Calculations on the etch step (*O)2Si(OH)2 + H2O(g) + H2O(g) → (*O)Si(OH)3 + *OH + H2O(g) (H2O breaking the Si-O back bond, with a second H2O as the proton's relay; once the site has reacted with 1 H2O) on α-cristobalite SiO2(101) with 4.9 single silanols per nm² (1.63 nm² cell) with rev-vdW-DF2//r²SCAN+rVV10 (remark: r2SCAN+rVV10 missed its lab check on barriers; a higher saddle may lie on the way) yield an intrinsic barrier from the adsorbed state of 1.26 eV, a transition-state energy vs. reactants at infinite separation of -0.10 eV and an Ea,rev (from the adsorbed products) of 0.68 eV.

With RPBE//r²SCAN+rVV10, we obtain for the reaction SiH2Cl* + H* → SiH2* + HCl(g) (elimination from an adsorbed fragment; the group's Cl leaves with the other site's H, and its Si atom bonds to that site) at neighbouring atoms of two dimers in one row (Si-SiH2Cl and Si-H) on Si(001)-(2×1):H surface, apart from the reacting sites (slab model with a 2.36 nm² lateral cell) (remark: not checked against measurements) an activation energy from the start of the reaction path of 2.67 eV, an activation energy of the reverse reaction starting from the adsorbed products of 0.96 eV and an overall activation energy, largest rise from any state to a later one, with desorption included of 2.76 eV.